Q: What does RPBE//rev-vdW-DF2 give for the CHCHCCHCH(a) → CHCHCCHC(a) + H(a) step on the C49-TiSi2(021) slab terminated by Si (bulk cell with a < c < b)?
A: The activation barrier from the adsorbed reactant is 0.81 eV.

Q: What does r2SCAN+rVV10//rev-vdW-DF2 give for the reaction AlClI3* → AlClI2* + I* on Al/Ni-terminated NiAl(110) (remark: the same calculation in rev-vdW-DF2 missed its lab check; an adsorbate has partly split; the saddle has no imaginary mode on a rigid slab)?
A: The activation barrier from the adsorbed reactant is 0.02 eV.

Q: What does optB88-vdW//rev-vdW-DF2 give for the H-transfer step from adsorbed CH3CHCHC to the Ru(10-11) surface, CH3CHCHC* → CH2CHCHC* + H* (remark: the same calculation in rev-vdW-DF2 missed its lab check)?
A: The activation barrier from the adsorbed reactant is 0.40 eV.

Task: estimate the RPBE//rev-vdW-DF2 result for the reaction Al(N(CH3)2)I2* → Al(N(CH3)2)I* + I* on Al-terminated θ-CuAl2(001).
Answer: activation barrier from the adsorbed reactant 0.01 eV and energy of the transition state relative to the gas-phase reactant -1.14 eV

Task: estimate the RPBE//rev-vdW-DF2 result for the reaction Ta(CH2)(CH3)2Cl2* → Ta(CH3)2Cl2* + CH2* on N-terminated ε-TaN(10-11).
Answer: activation barrier from the adsorbed reactant 0.44 eV

Task: estimate the optB88-vdW//rev-vdW-DF2 result for the surface step COOH(ads) → CO(ads) + OH(ads) on CsCl-structured RuSi(110) with mixed Ru/Si termination (remark: the same calculation in rev-vdW-DF2 missed its lab check).
Answer: activation barrier from the adsorbed reactant 0.36 eV

Q: What does rev-vdW-DF2 give for the reaction Si2Cl6* → 2 SiCl3* on Si-terminated CoSi2(111) (remark: this method missed its lab check; only an estimate, as no saddle converged)?
A: The activation barrier from the adsorbed reactant is 1.58 eV and the energy of the transition state relative to the gas-phase reactant is 1.09 eV.

Task: estimate the RPBE//rev-vdW-DF2 result for the reaction W((CH3)3CN)(N(CH3)2)* → W(N(CH3)2)* + (CH3)3CN* on W(110) (remark: an earlier saddle may be higher; the saddle is mainly another motion than the bond's breaking).
Answer: activation barrier from the adsorbed reactant 0.79 eV